Simulation summary

decomposition of CH₃N(CH₃)CHC(CH₂)O* into CH₃N(CH₂)CHC(CH₂)O* and H* over Ni/Si-terminated NiSi(010) (lattice constants ordered b < a < c) / RPBE//rev-vdW-DF2 (remark: not checked against measurements) / ΔE_rxn (species adsorbed separately) -0.38 eV
α-cristobalite SiO2(101) with 4.9 single silanols per nm², reaction OH* + tBuOH → OtBu* + H2O (surface group's replacement), 1.63 nm² cell / transition-state theory on HSE06-D3(BJ)//r2SCAN+rVV10 with a CCSD(T) cluster correction (remark: not checked against measurements) / log10(k_f/s⁻¹) at 100 °C starting from the adsorbed pre-reaction complex -8.9 / log10(k_f/s⁻¹) at 200 °C starting from the adsorbed pre-reaction complex -4.3 / log10(k_f/s⁻¹) at 300 °C starting from the adsorbed pre-reaction complex -1.4 / log10(k_f/s⁻¹) at 400 °C starting from the adsorbed pre-reaction complex 0.7
amorphous In-Zn oxide (In:Zn = 1:5), Zn atom (bonded to 4 O; 2.36 Å from the defect) at an O vacancy holding two H (charge +2; as one H on metal and a hydroxyl; the missing O was bonded to 2 In and 2 Zn; nearest metals Zn at 1.9 Å, Zn at 1.9 Å, In at 2.6 Å, In at 2.9 Å and Zn at 3.3 Å) / r2SCAN (remark: such values missed their lab check; a learned potential made the glass; the sign means little, as η is near 1) / ⁶⁷Zn NQCC (C_Q) 12.9 MHz / EFG asymmetry parameter η 0.94
hydroxylated monoclinic HfO2(-111), with 2.3 terminal OH and 2.3 bridging OH per nm², gain peak (mostly the O-H stretch of weakly hydrogen-bonded OH bonded to Al and Hf) in the infrared difference spectrum (after less before, reacting groups only, field normal to the surface, 20 cm-1 line width) of the step O-H* + AlEt3 → O-AlEt2* + C2H6, 1.3 nm² cell / r2SCAN+rVV10 (remark: not checked against measurements; the product may have lower forms) / gain in integrated IR intensity per cell, taken as that of one line of matching height 4.0 km/mol
interstitial hydrogen near the interface between amorphous HfO₂ and the underlying amorphous In₂O₃, site in a-In₂O₃ at 0.9 Å from interface no. 1, bound to 1 O in the +1 state and to 1 In in the -1 state / HISS (remark: one site in one model; one charge is only metastable; its depth differs with its charge; the same calculation in HSE06 missed its lab check) / trap energy E_T − E_V for the +1/-1 transition, with respect to the a-In₂O₃ valence band 4.19 eV
bare Au(100), recoil ejection of Au from the surface, kick along the outward normal to the Au atom, which has 8 Au-Au bonds to the surface and is outermost, 1.35 nm² cell at 0 K, one trajectory after a recoil of 4.465 eV / r2SCAN molecular dynamics / displacement of Au along the outward surface normal after 24.9 fs 0.51 Å / displacement of Au along the outward surface normal after 52.64 fs 1.05 Å / displacement of Au along the outward surface normal after 83.38 fs 1.58 Å / displacement of Au along the outward surface normal after 112.35 fs 2.03 Å / displacement of Au along the outward surface normal after 154.35 fs 2.56 Å / displacement of Au along the outward surface normal after 202.35 fs 3.05 Å
MoC (P-6m2, no. 187), nickel substitutional on carbon, chemical-potential range limited by precipitation of the pure elements or by vacancies forming spontaneously, without other compounds as competing phases / optB86b-vdW on r2SCAN geometries (remark: not checked against measurements) / defect formation energy of dissolved Ni, Mo-rich chemical potentials, bulk Ni reference 4.17 eV / defect formation energy of dissolved Ni, C-rich chemical potentials, bulk Ni reference 4.62 eV
CH₂CHCH₂* dissociation to CH₂CHCH* + H* at the (100) surface of rhodium / r2SCAN+rVV10//rev-vdW-DF2 (remark: the same calculation in rev-vdW-DF2 missed its lab check) / forward barrier E_a,fwd, referenced to the adsorbed reactant 0.31 eV